Calculated properties

Calculations on the elementary step HCOOH(ad) → COOH(ad) + H(ad) on acac-modified Rh(111) (ligand density 1.3 nm⁻²) (1.57 nm² cell, acac: acetylacetonate) with optB88-vdW//rev-vdW-DF2 (remark: the same calculation in rev-vdW-DF2 missed its lab check on clean surfaces' barriers; the clean surface's value is doubtful; the clean surface's cell may differ in width) yield a change in transition-state energy from the clean surface, with both energies relative to the gas of -0.02 eV.
With RPBE//rev-vdW-DF2, we obtain for SiH₃Cl* → SiH₂Cl* + H* over Si-terminated CoSi₂(111) in the presence of 1.8 PF₃ per nm² (in-plane cell area 1.12 nm²) (remark: the saddle is mainly another motion than the bond's breaking; DFT didn't follow the whole path; the clean surface's value is doubtful) a change in transition-state energy from the clean surface, with both energies relative to the gas of 0.27 eV.
With optB88-vdW//rev-vdW-DF2, we obtain for the dissociation of adsorbed AlH(CH₃)₂ into adsorbed Al(CH₃)₂ and H on Al/Sc-terminated Al₃Sc(111) with 8.6 preadsorbed Cl atoms per nm² (in-plane cell area 1.16 nm²) (remark: the same calculation in rev-vdW-DF2 missed its lab check on clean surfaces' barriers; the saddle has no imaginary mode on a rigid slab; the layer rearranges into a higher form than its reference, and a lower one may exist; it binds differently on the clean surface) a change in transition-state energy from the clean surface, with both energies relative to the gas of 0.27 eV.
With r2SCAN+rVV10//rev-vdW-DF2, we obtain for the reaction Ru(C2H5)Cp(CO)2* → Ru(C2H5)(CO)2* + (Cp)* on Ru(0001) precovered with 5.0 C2H5 per nm² (in-plane cell area 1.59 nm²) (remark: the same calculation in rev-vdW-DF2 missed its lab check on clean surfaces' barriers; the layer rearranges into a higher form than its reference, and a lower one may exist; the search may have missed a lower arrangement of the layer; only an estimate, as no saddle converged; it binds differently on the clean surface; the clean surface's value is doubtful) a change in transition-state energy from the clean surface, with both energies relative to the gas of 3.25 eV.
With r2SCAN+rVV10//rev-vdW-DF2, we obtain for the reaction CoCp2* → Co(cyclo[CCHCHCHCH])(Cp)* + H* on Co/Si-terminated CoSi(100) precovered with 1.9 (Cp) per nm² (in-plane cell area 1.56 nm²) (remark: the same calculation in rev-vdW-DF2 missed its lab check on clean surfaces' barriers; the slab's lower magnetic state isn't used) a change in transition-state energy from the clean surface, with both energies relative to the gas of 0.04 eV.
Calculations on the reaction MoCp(CO)2(NO)* → MoCp(CO)(NO)* + CO* on Mo(321) precovered with 10.8 NH per nm² (in-plane cell area 1.67 nm²) with RPBE//rev-vdW-DF2 (remark: the saddle has no imaginary mode on a rigid slab; an earlier saddle may be higher; it binds differently on the clean surface) yield a change in transition-state energy from the clean surface, with both energies relative to the gas of 4.34 eV.
Calculations on the reaction SiH3CH3* → SiH2CH3* + H* on Si-terminated Mo3Si(110) precovered with 17.0 O per nm² (1.35 nm² cell) with r2SCAN+rVV10//rev-vdW-DF2 (remark: the same calculation in rev-vdW-DF2 missed its lab check on clean surfaces' barriers; the layer has a lower arrangement that the search missed; the surface itself rearranges; counts from the reactant's rearranged layer; the top may be too high, as its layer is in a higher form than the reactant's; the search may have missed a lower arrangement of the layer; may include a further rebuilding of the surface; it binds differently on the clean surface) yield a change in transition-state energy from the clean surface, with both energies relative to the gas of 1.74 eV.
Calculations on the Si₂H₆* → 2SiH₃* step on Si-terminated NbSi₂(101̄2) + 6.5 Br/nm² (in-plane cell area 1.53 nm²) with RPBE//rev-vdW-DF2 (remark: the surface itself rearranges; the layer rearranges into a higher form than its reference, and a lower one may exist; only an estimate, as no saddle converged; it binds differently on the clean surface; the clean surface's value is doubtful) yield a change in transition-state energy from the clean surface, with both energies relative to the gas of 2.50 eV.